PBE predicts that Ni2CoMn(110) surface (Pmmm) (film thickness 6.2 Å) (remark: doubtful) has a DOS near EF (about ±0.2 eV) of 1.130 states/eV per atom and a spin polarization around the Fermi energy of -59.12 %.

r²SCAN gives the (11-20) surface of Al3As2Sb (P3m1) (10.3 Å film) a calculated min. direct gap of 1.151 eV.

PBEsol gives GeSiO4(110) surface (C2221) (film thickness 10.0 Å) an E_surf of 0.99 J m-2.

PBE predicts that indium mononitride (F-43m) has a B0 of 121 GPa. When InN (wurtzite, P63mc) is measured, the bulk modulus is 139 GPa (X-ray).